First-principles data

reaction MoCl5* + Si* → MoCl4* + SiCl* on the Mo(110) surface; r²SCAN+rVV10//rev-vdW-DF2 (remark: this method puts whole depositions too far uphill); reaction energy at infinite separation of the adsorbed species -0.42 eV
the reaction CO2* → CO* + O* on Ru(0001) precovered with 5.9 O per nm², 1.02 nm² cell; RPBE//rev-vdW-DF2 (remark: not checked against measurements); reaction energy at infinite separation of the adsorbed species -0.38 eV